Computed values

## tetragonal Tl3Cd8In2Te5F11 (P-4m2, #115)
an estimate of the branch point (r2SCAN+rVV10) results
branch-point energy relative to the valence band maximum: 0.05 eV

## beta-NaFeO2-type CdGeN2
an estimate of the branch point (r2SCAN) results
branch-point energy relative to the valence band maximum: 1.83 eV

## trigonal BaCd2P2 (P-3m1, #164)
an estimate of the branch point (r2SCAN+rVV10) results
branch-point energy relative to the valence band maximum: 0.43 eV

## rhombohedral In3ClF2 (R3, #146)
an estimate of the branch point (r2SCAN+rVV10) results
branch-point energy relative to the valence band maximum: 0.06 eV

## tetragonal ZnIn2SnP4 (I-42m, #121)
an estimate of the branch point (r2SCAN) results
branch-point energy relative to the valence band maximum: 0.39 eV

## orthorhombic CdIn2GeN4 (Pmn21, #31)
an estimate of the branch point (r2SCAN) results
branch-point energy relative to the valence band maximum: 1.57 eV

## tetragonal InSbO4 (I41md, #109)
an estimate of the branch point (r2SCAN) results
branch-point energy relative to the valence band maximum: 2.68 eV

## rhombohedral BiMgZnInO6 (R3, #146)
an estimate of the branch point (r2SCAN) results
branch-point energy relative to the valence band maximum: 2.75 eV

## rhombohedral BiMg2InO6 (R3, #146)
an estimate of the branch point (r2SCAN) results
branch-point energy relative to the valence band maximum: 3.23 eV

## trigonal HgTe (P3221, #154)
an estimate of the branch point (r2SCAN+rVV10) results
branch-point energy relative to the valence band maximum: 0.07 eV

## tetragonal Sr3Cd2Sb2F4 (I4/mmm, #139)
an estimate of the branch point (r2SCAN+rVV10) results
branch-point energy relative to the valence band maximum: -0.78 eV

## monoclinic PbHg4CdZn3Sn3O16 (P2, #3)
an estimate of the branch point (r2SCAN) results
branch-point energy relative to the valence band maximum: 2.11 eV